DFT results

According to r²SCAN+rVV10, the etch step (*O)2Si(OH)2 + H2O(g) → (*O)Si(OH)3 + *OH (H2O breaking the Si-O back bond, with a neighbouring group of the surface as the proton's relay) on amorphous SiO2 with an OH coverage of 4.1 nm⁻² (starting geometry around one Si atom: Si-O bonds of 1.60, 1.63, 1.64 and 1.64 Å, in a cell of 1.45 nm²) (remark: not checked against measurements; one patch of a glass that a learned potential made; one site of one small amorphous model; the surface is metastable, as it has a lower form) has an E_ads of the reactant prior to reaction (more negative = stronger binding) of -0.70 eV, a ΔE from the separated reactants to the product of -0.21 eV and a reaction energy from the separated reactants to the product, at the best site found of -0.47 eV. According to r²SCAN+rVV10, wurtzite AlN with In on 33.3% of the cation sites ((0001) film at -2% biaxial strain, one quasi-random Al32In16N48 cell) (remark: this method missed its lab check) has a high-frequency relative permittivity ε_∞ perpendicular to c of 4.94 and an ion-clamped dielectric constant parallel to c of 5.24. At the transition-state theory on r²SCAN+rVV10 level, the reaction Al (adatom) + Si (top layer) → Al (top layer) + Si (adatom) (an adatom's exchange into the top layer) on clean Si0.5Ge0.5(001)-2×1, strained to the lattice of Si (−2.0%) (2.36 nm² cell) (remark: not checked against measurements; one random arrangement of the alloy) shows a log10(k/s⁻¹) at 400 °C of 3.1, a log10(k/s⁻¹) at 600 °C of 5.4, a log10(k/s⁻¹) at 800 °C of 6.9 and a log10(k/s⁻¹) at 1000 °C of 7.9. According to ωB97M-V//ωB97X-D3(BJ), the gas-phase dissociation TaEtCl⁺ (rearranged) → TaCl + C2H5⁺ (remark: not checked against measurements; a ground state's spin is unsure) has an E_diss at 0 K of 4.13 eV. According to r2SCAN meta-GGA, a Zn atom (bonded to 5 O; 3.70 Å from the defect) at an O vacancy holding one H (charge +1; as H on metal; the missing O was bonded to 1 In and 2 Ga; nearest metals Ga at 1.9 Å, Ga at 1.9 Å, In at 2.7 Å, Zn at 3.4 Å and In at 3.5 Å) in a-In–Ga–Zn–O with cation ratio In:Ga:Zn = 1:3:2 (remark: such values missed their lab check; a learned potential made the glass) has a C_Q(⁶⁷Zn) of -30.8 MHz and an EFG tensor asymmetry of 0.80. At the a collision-limit estimate on ωB97M(2)//PBE0-D3(BJ) level, the gas-phase reaction AlCl2Br → AlCl2 + Br (remark: not checked against measurements) shows a log10 of an upper bound on the high-pressure rate constant in s⁻¹ at 200 °C of -28.9, a log10 of an upper bound on the high-pressure rate constant in s⁻¹ at 300 °C of -21.0 and a log10 of an upper bound on the high-pressure rate constant in s⁻¹ at 400 °C of -15.4. According to LAK on r²SCAN geometries, an In atom (bonded to 5 O; 3.28 Å from the defect) at interstitial H (charge -1; as a hydroxyl; nearest metals Zn at 2.4 Å, In at 2.6 Å, In at 2.6 Å, Zn at 2.8 Å and In at 3.2 Å) in InGaZnO4 in the amorphous state (remark: such values missed their lab check, which had only other elements; a learned potential made the glass; it may ionize in a larger cell; metals trap two of the electrons, and in HSE06 such forms are almost never as stable as charge +1; includes a lasting rearrangement of the glass) has a ¹¹⁵In nuclear quadrupole coupling constant (C_Q) of -106 MHz. According to r²SCAN+rVV10, a 2-atom Mg cluster on bare cubic TaN(100), distorted (lowest form found, unreacted with the surface) (remark: this method missed its lab check; the slab's magnetism may be an artefact; a soft, vacancy-free slab, unlike the real crystal) has a cluster binding energy per atom vs. separated adatoms on the surface (positive = bound) of 0.29 eV, an energy to remove one atom from the cluster as an isolated adatom of 0.57 eV, an excess energy per atom relative to the bulk metal of 0.20 eV and an E_b = (E_slab + n E_atom − E_cluster/slab)/n of 1.62 eV. According to ωB97M-V//PBE0-D3(BJ), the gas-phase reaction Al(CH3)I2 → AlI + CH3I (remark: not checked against measurements) has a ΔH_298K of reaction of 251.8 kJ mol⁻¹. At the r²SCAN+rVV10 level, the band of the antisymmetric Si-H stretch of SiH3 bonded to Si (4 modes per cell) at the reacting site after the step Si2H6(g) → SiH3* + SiH3* (at the two atoms of one dimer (bare Si and bare Si)) on otherwise hydrogen-saturated 2×1 silicon (001) surface (lateral cell size 2.4 nm²) (remark: the product may have lower forms) shows a harmonic wave number of the lowest-energy mode in the band of 2207 1/cm and a highest harmonic frequency in the band of 2213 1/cm. At the r2SCAN meta-GGA level, interstitial H at the (103)[010] symmetric tilt grain boundary in C11b MoSi2 (1 solute atom per 0.99 nm²) (remark: not checked against measurements) shows a Δ(2γ_int) per solute atom in the Rice-Wang model, solute at its most stable site on either fracture surface (negative = embrittling) of -1.39 eV, a Δ(2γ_int), solute at its most stable site on either fracture surface of -0.22 J m-2 and an E_seg^FS (interstitial in bulk MoSi2 → lowest-energy site on either fracture surface, negative = bound) of -1.39 eV. According to transition-state theory on optB88-vdW//r²SCAN+rVV10, (1,3-cyclohexadiene)(p-cymene)ruthenium adsorbed on a full inhibitor layer of acetylacetone (enol) (bound by Hacac → C5H7O2* + ½ H2; 2.5 per nm²), less one molecule per cell, on clean ruthenium (0001) surface (lateral cell area: 1.57 nm²) (remark: not checked against measurements; with estimated vibrations) has an activation energy of non-dissociative desorption at 250 °C (Arrhenius) of 1.07 eV, a log10 of the rate coefficient for molecular desorption in s⁻¹ at 150 °C of 6.1, a log10 of the rate coefficient for molecular desorption in s⁻¹ at 250 °C of 8.6 and a log10 of the rate coefficient for molecular desorption in s⁻¹ at 350 °C of 10.2.